{"compound": "berlinite AlO4P", "space_group": "No. 152", "system": "window: 150 550", "method": "hybrid DFT (HSE06)", "remark": "with a line 85% as strong at 193 cm⁻¹", "HSE06 phonon frequency ω of the strongest Raman-active mode with 150 < ω < 550 cm⁻¹ [cm^-1]": 453}